Computed values

When Sr substituting for Ca in Ca2LaAl9 (space group R-3m) (1 in 8) is calculated with r²SCAN+SOC (remark: doubtful: it includes the strain energy of another functional's geometry), the ΔE<sub>sub</sub> is 0.3 eV. We ran r²SCAN+rVV10 on a Cl<sub>i</sub><sup>0</sup> center in Cs<sub>4</sub>ClI<sub>3</sub> (space group Cmmm) (32-atom cell) and found that its total magnetic moment per cell is 1 μB and its highest spin magnetic moment among all atomic sites is 0.412 μB. When the Fe<sub>3</sub>PtPd<sub>2</sub> (110) surface (space group Pmmm) (6.5 Å film) is calculated with HSE06 hybrid DFT, the work function Φ is 4.6 eV. We ran r2SCAN meta-GGA on the (100) surface of RbMgSb (space group P4/nmm) (12.1 Å film) and found that its VBM depth below vacuum is 3.6 eV. When GaScO3 (space group R3c) is calculated with GGA-PBEsol, the formation energy is -2.8 eV atom⁻¹. When a Ge<sub>i</sub><sup>0</sup> center in Ge<sub>5</sub>Si<sub>3</sub>C<sub>6</sub> (space group P1) (28-atom cell, from the pure elements) is calculated with r²SCAN+D3(BJ)-ATM, the defect formation energy is 4.7 eV. When C substituting for N in Mo3Ni2N (space group P4132) (1 in 4) is calculated with GGA-PBEsol (remark: doubtful: the average over energy may be far from the value at the Fermi level itself, and can even change the other way), the density of states within about 0.4 eV of the Fermi energy is 0.681 states/eV per atom. We ran GGA-PBEsol on Sc<sub>3</sub>Zr (space group P4/mmm) and found that its elastic constant C<sub>13</sub> is 51.43 GPa, its elastic constant C<sub>33</sub> is 88.08 GPa, its elastic constant C<sub>44</sub> is 44.55 GPa, its ν<sub>H</sub> is 0.291, its polycrystalline P-wave velocity is 5.070 km s⁻¹ and its transverse acoustic velocity v<sub>T</sub> in polycrystalline form is 2.754 km s⁻¹.